| Compound | Case | Functional | Remark | net number of unpaired spins at a separation of 0.2 Å |
|---|---|---|---|---|
| an isolated pair of neutral H and K atoms | lowest electronic state found, spin-unrestricted | scalar-relativistic MP2 | unlike r2SCAN's | 0.00 |